Computed values

## Au1 I3 Zn1 (space group C2/m)
rev-vdW-DF2 results
remark: doubtful: the cell's symmetry or starting geometry may have kept it from a lower structure
ΔE<sub>f</sub>: -0.42 eV per atom

## V<sub>2</sub>C (space group P-3m1, no. 164)
GGA-PBEsol results
ΔE<sub>f</sub>: -0.54 eV per atom
measured: V2C (β, hexagonal, P63/mmc): formation enthalpy -147.4 kJ/mol (298 K)

## Zn<sub>2</sub>Ni<sub>4</sub>Y<sub>3</sub> (space group C2/m, no. 12)
MACE-MPA-0 (machine-learned potential) results
ΔE<sub>f</sub>: -0.34 eV per atom

## PtZr<sub>2</sub>S<sub>2</sub>Se<sub>4</sub> (space group P3m1, no. 156)
rVV10 results
ΔE<sub>f</sub>: -1.12 eV per atom

## PdNiMgSrSi<sub>2</sub> (space group P2/m, no. 10)
MS-PBEl results
remark: doubtful: it includes the strain energy of another functional's geometry
ΔE<sub>f</sub>: -0.53 eV per atom

## Zn<sub>3</sub>Pb<sub>2</sub>STe<sub>4</sub> (space group R3m, no. 160)
MS2 results
remark: doubtful: it includes the strain energy of another functional's geometry
ΔE<sub>f</sub>: -0.26 eV per atom

## GaCr (space group P4/nmm, no. 129)
MACE-MPA-0 (machine-learned potential) results
ΔE<sub>f</sub>: 0.03 eV per atom

## Ga<sub>2</sub>Au<sub>2</sub>ZrMg<sub>2</sub> (space group R-3m, no. 166)
r²SCAN results
ΔE<sub>f</sub>: -0.53 eV per atom

## Pt<sub>2</sub>Ti<sub>2</sub>Se<sub>5</sub>Te<sub>3</sub> (space group Pm, no. 6)
r2SCAN+rVV10 results
remark: doubtful: it includes the strain energy of another functional's geometry
ΔE<sub>f</sub>: -0.73 eV per atom

## Pt<sub>5</sub>Re (space group P-62m, no. 189)
SCAN results
remark: doubtful: it includes the strain energy of another functional's geometry
ΔE<sub>f</sub>: -0.02 eV per atom

## Ag<sub>4</sub>Cu<sub>4</sub>Co (space group I4/mmm, no. 139)
HSE results
remark: not the ground state
ΔE<sub>f</sub>: 0.09 eV per atom

## Al<sub>3</sub>InAsSb<sub>3</sub> (space group R3m, no. 160)
HSE results
remark: doubtful: it includes the strain energy of another functional's geometry
ΔE<sub>f</sub>: -0.32 eV per atom

## La2AgSi (space group Fm-3m)
r²SCAN results
ΔE<sub>f</sub>: -0.47 eV per atom

## IrLiTlCl<sub>6</sub> (space group P312, no. 149)
r²SCAN results
ΔE<sub>f</sub>: -1.07 eV per atom

## Mg4La2PtZn (space group Amm2)
PET-OMAD-S (machine-learned potential) results
ΔE<sub>f</sub>: -0.41 eV per atom

## Sn<sub>4</sub>Si<sub>9</sub>C (space group Cm, no. 8)
r2SCAN+SOC results
remark: doubtful: it includes the strain energy of another functional's geometry
ΔE<sub>f</sub>: 0.25 eV per atom